Calculated properties

Formula; Space group; Case; Method; Remark; Result
the reaction Rh(acac)(cod)* + O* → Rh(cod)* + CH3C(O)2CHC(CH3)O* on Rh(211) precovered with 7.9 O per nm²; -; 1.78 nm² cell, acac: acetylacetonate, cod: 1,5-cyclooctadiene; RPBE//rev-vdW-DF2; "the layer rearranges into a higher form than its reference, and a lower one may exist; the clean surface's value is doubtful; the clean surface was searched harder than the layer; only an estimate, as no saddle converged; it binds differently on the clean surface; the clean surface's cell may differ in width"; difference in gas-referenced transition-state energy between the covered and clean surfaces (covered − clean) 3.18 eV
nickel; #225; free-standing 1.1 nm thick (110) film, 9 atomic layers; RPBE on rescaled PBEsol geometries; this method missed its lab check on elements' work functions; WF 4.30 eV
titanium disilicide; #63; C49 structure, axes a < c < b, in shear on (010) along [001], other stresses relaxed; r²SCAN; -; "shortest Ti–Si bond length at peak stress among bonds present in the unstrained crystal 2.5 Å; longest Ti-Si distance at maximum stress among pairs that are neighbours in the undeformed lattice 3.11 Å; minimum Si–Si distance at maximum stress among atoms that are neighbors in the unstrained crystal 2.29 Å; maximum Si-Si distance at maximum stress among pairs that are neighbors at zero strain 2.56 Å"
formation of Rh(CO)2* and Cl* from RhCl(CO)2* on the Al/Rh-terminated RhAl(110) slab with C2H5 preadsorbed at a surface density of 4.0 nm⁻²; -; 1.01 nm² cell; RPBE//rev-vdW-DF2; -; "activation energy (E_a) relative to the adsorbed reactant state 0.08 eV; transition-state level on the energy profile, with the gas-phase reactant as zero -0.80 eV"
TiGe2; Fddd; slip by 1/2[01-1] on (011), between atomic planes 2.18 Å apart, axes b < a < c; LDA on r2SCAN geometries; not checked against measurements; unstable SFE with both in-plane and out-of-plane relaxation 1401 mJ/m²
gaseous Si(NH2)3; -; name: triamidosilicon; binary-encounter-Bethe (BEB) theory on Hartree-Fock orbitals with an ωB97M-V threshold; this method missed its lab check; σ_max (total electron-impact ionization) 11.0 Å²
surface reaction CCHCHC_ads → CHCHC_ads + C_ads at the Al-terminated (10-11) surface of Ni2Al3; -; -; RPBE//rev-vdW-DF2; not checked against measurements; ΔE_r (each adsorbed species calculated separately) -0.44 eV
amorphous phase of In-Ga-Zn-O with 1:3:6 cation stoichiometry; -; "Zn atom (bonded to 4 O; 2.55 Å from the defect) at interstitial H (charge +1; as a hydroxyl; nearest metals Ga at 2.5 Å, Zn at 2.6 Å, In at 3.0 Å, Zn at 3.0 Å and Zn at 3.1 Å)"; LAK on r2SCAN geometries; "such values missed their lab check; a learned potential made the glass; the sign means little, as η is near 1"; C_Q(⁶⁷Zn) -19.4 MHz